{"formula": "barium aluminum tantalate", "sg": "P4/mmm, No. 123", "case": "substitutional lead impurity at the aluminum site, sublattice concentration 1/4", "xc": "PBEsol", "remark": "doubtful: the moment doesn't fit the electron count, so bands are partly filled on this k-mesh", "M_tot per cell [Bohr magnetons]": 0.835, "largest atomic spin magnetic moment [Bohr magnetons]": 0.188}
{"formula": "ordered Si0.625Ge0.375", "sg": "P-43m, No. 215", "xc": "LDA", "volume per atom [A^3/atom]": 20.8}
{"formula": "HfTa3C4", "sg": "Pm-3m, No. 221", "xc": "r2SCAN", "cell parameter a [angstrom]": 4.500}
{"formula": "CaNi2Si", "sg": "P6_3/mmc, No. 194", "case": "(10-10) face, 3.4-Å-thick slab", "xc": "PBE", "work function φ [eV]": 3.81}
{"formula": "W2MoSi6", "sg": "Immm", "case": "As substituting for Si (next to 1 Mo, 5 Si and 4 W), 1 in 18", "xc": "PBE", "cell parameter a [angstrom]": 3.234, "cell parameter along the b axis [angstrom]": 7.894, "c-axis length [angstrom]": 9.702, "avg. dopant–NN distance (10 neighbors) [angstrom]": 2.666, "relative change in mean atomic volume [%]": 1.019}
{"formula": "In2BiTe3", "case": "(10-10)-oriented film, ~8 Å slab cut parallel to {211} of the cubic parent structure, with Y occupying the outermost In sites", "xc": "PW91", "DOS within ~0.2 eV of EF [states/eV per atom]": 0.335}
{"formula": "TaWMo2Se8", "sg": "Pmm2", "case": "neutral Ta-on-Mo antisite (site 2 of 2), 24-atom cell", "xc": "PBE", "remark": "doubtful", "DOS within ~0.4 eV of EF [states/eV per atom]": 0.401}
{"formula": "BiSb5Te9", "sg": "Cm", "case": "sheet, 1 layer", "xc": "r2SCAN+D3(BJ)", "mean distance to the closest neighbouring atom [angstrom]": 3.025, "z_max − z_min of the atomic positions [angstrom]": 7.463, "cell parameter a [angstrom]": 4.276, "cell parameter along the b axis [angstrom]": 22.26}